formula; space group; theory; DD-r2SCANH minimum direct gap minus fundamental gap [eV]
Na2HgCl4 (sodium mercury chloride); Fd-3m, cubic; DD-r²SCANH with spin-orbit coupling; 0.00
SrCuN; Pnma; DD-r²SCANH with spin-orbit coupling; 0.00
SbSeCl; P3m1; DD-r²SCANH with spin-orbit coupling; 0.03
Sr2HfTiO6; P21/c; DD-r²SCANH with spin-orbit coupling; 0.02